Calculated properties

formula	space group	theory	remark	highest optical phonon frequency at Γ [cm⁻¹]
Mg4PdGa	I422	r2SCAN	without LO-TO splitting	269